Crystal	Symmetry	System	Functional	Electron affinity [eV]
Bi$_2$Li$_9$Sb	Immm	(001)-oriented surface, 21.0 Å thick film	r²SCAN+D3(BJ)	3.05